Calculated properties

Task: estimate the r2SCAN+rVV10 result for tetragonal SnO2(110) grown on orthorhombic Pb3O4(100).
Answer: interfacial work of separation 0.920 J/m^2, shortest nearest-neighbor distance across the interface 2.02 Å and interfacial dipole 0.896 eV

Q: What does r2SCAN+rVV10 give for orthorhombic AlInN2(110) [wurtzite (10-10)] grown on monoclinic HfO2(10-1)?
A: The interfacial work of separation is 2.43 J/m^2, the shortest nearest-neighbor distance across the interface is 1.81 Å and the interfacial dipole is -0.500 eV.

Q: What does r2SCAN+rVV10 give for rhombohedral GaF3(01-12) grown on chalcopyrite CuBS2(101)?
A: The interfacial work of separation is 0.647 J/m^2, the shortest nearest-neighbor distance across the interface is 1.96 Å and the interfacial dipole is 2.04 eV.

Task: estimate the r2SCAN+rVV10 result for Fm-3m BaF2(110) on Pm-3m CsBr(110).
Answer: interfacial work of separation 0.568 J/m^2, shortest nearest-neighbor distance across the interface 3.11 Å and interfacial dipole -0.647 eV

Q: What does r2SCAN+rVV10 give for P63/mmc Hf(0001) on F-43m ZnS(110) (remark: this method failed a lab check: work of separation)?
A: The interfacial work of separation is 2.38 J/m^2.

Q: What does r2SCAN+rVV10 give for cubic GaP(100) grown on tetragonal HfO2(001)?
A: The interfacial work of separation is 0.545 J/m^2, the shortest nearest-neighbor distance across the interface is 1.95 Å and the interfacial dipole is 0.483 eV.

Task: estimate the r2SCAN+rVV10 result for TiAl(101) on Al-ended Ti2AlN(0001) (211 MAX structure).
Answer: interfacial work of separation 3.01 J/m^2, work of adhesion W_ad (at most 2γ_metal) 3.01 J/m^2, Young's contact angle 62.1 deg and interface spacing 2.31 Å

Task: estimate the r2SCAN+rVV10 result for orthorhombic perovskite-type LaScO3(001) covered by In(101) (remark: this method failed a lab check: a work of adhesion's change between two substrates).
Answer: interfacial work of separation 0.730 J/m^2, work of adhesion W_ad (at most 2γ_metal) 0.727 J/m^2 and Young's contact angle 66.0 deg

Q: What does r2SCAN+rVV10 give for cubic YN(100) grown on rhombohedral SrZrN2(10-14)?
A: The interfacial work of separation is 2.25 J/m^2, the shortest nearest-neighbor distance across the interface is 2.37 Å and the interfacial dipole is 0.569 eV.

Task: estimate the r2SCAN+rVV10 result for cubic PbS(110) grown on tetragonal ScPO4(100).
Answer: interfacial work of separation 0.739 J/m^2, shortest nearest-neighbor distance across the interface 2.35 Å and interfacial dipole -0.930 eV

Q: What does r2SCAN+rVV10 give for cubic AlP(110) grown on monoclinic Al2O3(100)?
A: The interfacial work of separation is 0.524 J/m^2, the shortest nearest-neighbor distance across the interface is 1.89 Å and the interfacial dipole is 1.04 eV.

Q: What does r2SCAN+rVV10 give for InSe(0001) (P6_3/mmc) grown on monoclinic Ba3As14(010)?
A: The interfacial work of separation is 0.160 J/m^2, the shortest nearest-neighbor distance across the interface is 3.26 Å and the interfacial dipole is 0.0662 eV.

Task: estimate the r2SCAN+rVV10 result for hexagonal Ru(0001) grown on cubic Li2S(111) (remark: this method failed a lab check: work of separation).
Answer: interfacial work of separation 0.757 J/m^2

Q: What does r2SCAN+rVV10 give for hexagonal GaN(10-10) grown on monoclinic AlNbO4(001)?
A: The interfacial work of separation is 1.24 J/m^2, the shortest nearest-neighbor distance across the interface is 1.96 Å and the interfacial dipole is 0.509 eV.

Task: estimate the r2SCAN+rVV10 result for cubic CdF2(110) grown on cubic Si(110), fit 2.
Answer: interfacial work of separation 2.09 J/m^2, shortest nearest-neighbor distance across the interface 1.68 Å and interfacial dipole -1.04 eV

Q: What does r2SCAN+rVV10 give for C2/m As2Te3(201) on Pm-3m CsAu(110)?
A: The interfacial work of separation is 0.326 J/m^2, the shortest nearest-neighbor distance across the interface is 2.93 Å and the interfacial dipole is 0.869 eV.

Task: estimate the r2SCAN+rVV10 result for cubic NaF(100) grown on rock-salt NaI(100).
Answer: interfacial work of separation 0.275 J/m^2, shortest nearest-neighbor distance across the interface 2.44 Å and interfacial dipole -1.12 eV

Q: What does r2SCAN+rVV10 give for tetragonal Hf3Te2(001) grown on cubic LiCl(100) (remark: this method failed a lab check: work of separation)?
A: The interfacial work of separation is 0.327 J/m^2.

Task: estimate the r2SCAN+rVV10 result for P63mc GaN(10-10) on Pmc21 AlInN2(110) [wurtzite (10-10)], fit 2.
Answer: interfacial work of separation 3.77 J/m^2, shortest nearest-neighbor distance across the interface 1.92 Å and interfacial dipole 0.453 eV

Task: estimate the r2SCAN+rVV10 result for orthorhombic Zn2SnO4(010) [spinel (110)] grown on monoclinic As2Se3(010).
Answer: interfacial work of separation 0.672 J/m^2, shortest nearest-neighbor distance across the interface 1.83 Å and interfacial dipole -0.206 eV

Task: estimate the r2SCAN+rVV10 result for tetragonal CdZnTe2(112) [zincblende (110)] grown on orthorhombic FeSe2(101).
Answer: interfacial work of separation 0.208 J/m^2, shortest nearest-neighbor distance across the interface 2.88 Å and interfacial dipole 0.0852 eV

Task: estimate the r2SCAN+rVV10 result for fcc Rh(111) grown on rhombohedral Al2O3(0001) (remark: this method failed a lab check: work of separation).
Answer: interfacial work of separation 2.03 J/m^2

Q: What does r2SCAN+rVV10 give for Im-3m W(111) on R-3m Sb(0001)?
A: The interfacial work of separation is 2.76 J/m^2, the shortest nearest-neighbor distance across the interface is 2.75 Å and the contact potential difference is 0.0508 eV.

Task: estimate the r2SCAN+rVV10 result for N-ended δ-MoN-type MoN(11−20) covered by Mo(110).
Answer: interfacial work of separation 3.59 J/m^2, work of adhesion W_ad (at most 2γ_metal) 3.59 J/m^2, Young's contact angle 86.3 deg and interface spacing 1.15 Å